PBEsol gives the solute Mn on the (111) surface of Rh [Fm-3m] (unreconstructed, with the B step (close-packed, with a triangular microfacet), on the vicinal (332) surface with terraces 12.3 Å wide, one Mn per 8.0 Å of step, with Mn in place of a top-layer Rh atom at the step's foot) a vertical distance above the unrelaxed step edge of -2.14 Å, a lateral distance from the unrelaxed step edge (positive towards the lower terrace) of 0.80 Å and a closest Mn-Rh contact of 2.56 Å.